rutile TiO2 (P42/mnm), Rh on Ti's site, charge +1, spin 1, about Cs symmetry
functional: HSE06
net spin magnetization summed over all O sites: 0.94 electrons
net spin magnetization summed over all Rh sites: 1.10 electrons
net spin magnetization summed over all Ti sites: -0.04 electrons

amorphous Si3N4 surface bearing 4.3 F nm⁻² and 4.3 NH nm⁻², Hf atom (bonded to 4 N, and to N of the surface) of intact adsorbed Hf(NMe2)4, coverage 0.86 per nm²
functional: PBEsol ΔSCF on r2SCAN+rVV10 geometries
remark: its lab check passed, but had no case like this; one small patch, and a learned potential made the glass; the surface is metastable, as it has a lower form; its calibration, in a metal, may not carry over; less sure for a transition metal in a compound
Hf 4f7/2 binding energy (referenced to the vacuum level of the adsorbate-free surface, calibrated to one measured line): 20.40 eV